DFT results

## Ruddlesden–Popper Sr<sub>4</sub>Ti<sub>3</sub>O<sub>10</sub>
r2SCAN meta-GGA results
remark: without LO-TO splitting
highest optical phonon frequency at Γ: 737 cm-1